Computed values

formula & symmetry & method & electron complexity factor (G0W0) & G₀W₀ conduction-band effective mass in the light-mass direction [m_0] & m$_{e}$* (G0W0, heaviest direction) [m_0] & assured n-type complexity factor calculated with G0W0 & assured DOS mass m$_{d}$* for electrons from G₀W₀ [m_0] \\
\hline
Rb$_{2}$BiNbO$_{6}$ & #225 & G0W0@r²SCAN & 2.9 & 0.26 & 0.26 & 2.9 & 0.54 \\
TlBa$_{2}$NbO$_{6}$ & #87 & G0W0@r²SCAN & 1.9 & 0.34 & 0.36 & 1.9 & 0.53 \\
platinum disulfide & #166 & G0W0@r²SCAN & 7.6 & 0.49 & 0.66 & 7 & 1.65 \\
Ba2BiNbO6 & R-3 & G0W0@r²SCAN & 3.2 & 0.50 & 0.56 & 3.2 & 1.16 \\